HI (space group C2/c, No. 15) / r²SCAN+rVV10 / hole effective mass at 2 degrees from the direction perpendicular to the ab plane 0.52 m₀ / mh* along b 2.5 m₀ / effective mass of holes at 2° to the a-axis 2.6 m₀
Zn₂MnO₃ (space group Cc, No. 9) / r²SCAN+U / effective hole mass along a direction tilted 6° from the normal to the b–c plane 1.1 m₀ / mh* along b 2.8 m₀ / effective hole mass along a direction tilted 6° from the c axis 6.3 m₀
Mg₂InTaO₆ (space group R3, No. 146) / r2SCAN meta-GGA / m* of holes parallel to the (001) plane 2.3 m₀ / mh* (∥ c) 3.8 m₀
C₂H₆NO₄RbS₂ (space group P2₁/c, No. 14) / r²SCAN+rVV10 / hole effective mass along the a axis 9.0 m₀
RbZn4(BO3)3 (space group P2/c) / r2SCAN meta-GGA / effective hole mass along a direction tilted 2° from the normal to the b–c plane 2.3 m₀ / mh* along b 3.8 m₀ / effective hole mass along a direction tilted 2° from the c axis 18 m₀
Li₂ZrCl₆ (space group R3̄, No. 148) / r²SCAN+rVV10 / m* of holes parallel to the (001) plane 4.7 m₀ / mh* (∥ c) 0.77 m₀
starovaite (KCu₅V₃O₁₃) / r2SCAN meta-GGA / effective mass of holes at 18° to the a-axis 17 m₀ / effective mass of holes at 17° to the ac-plane normal 50 m₀
K₂BaMnV₂O₈ (space group P3̄m1, No. 164) / r²SCAN+U / m* of holes parallel to the (001) plane 18 m₀
AuSnSbTe₃ (space group P2₁/m, No. 11) / r²SCAN+rVV10 / mh* along b 0.080 m₀ / hole effective mass along a direction 5° from [101] 0.40 m₀ / hole effective mass along a direction 5° from [101̄] 2.5 m₀
CsAg2BiS3 (space group P21/c) / r²SCAN+rVV10 / mh* along b 0.79 m₀ / effective hole mass along a direction tilted 5° from the c axis 1.2 m₀ / effective hole mass along a direction tilted 5° from the normal to the b–c plane 4.9 m₀
KAuP₂ (space group C2/c, No. 15) / r2SCAN meta-GGA / effective hole mass along a direction tilted 5° from the normal to the b–c plane 0.10 m₀ / effective hole mass along a direction tilted 5° from the c axis 1.5 m₀ / mh* along b 24 m₀
Rb₂BeSiO₄ (space group Fddd, No. 70) / r2SCAN meta-GGA / hole effective mass along the a axis 1.8 m₀ / mh* along b 8.9 m₀
Sr₃AsN (space group Pnma, No. 62) / r²SCAN+rVV10 / mh* along b 0.82 m₀ / hole effective mass along the a axis 0.90 m₀ / mh* (∥ c) 1.1 m₀
Zn3(PO4)2 (space group P-1) / r2SCAN meta-GGA / hole effective mass along a direction 13° from [11̄1] 1.3 m₀ / hole effective mass along a direction 21° from [11̄1̄] 2.3 m₀ / hole effective mass along a direction 20° from [110] 2.7 m₀
Cs₂PaNp₃O₁₂ (space group P1̄, No. 2) / r2SCAN meta-GGA / mh* (∥ c) 6.6 m₀
trirutile Fe₂TeO₆ / r²SCAN+U / m* of holes parallel to the (001) plane 1.8 m₀ / mh* (∥ c) 2.4 m₀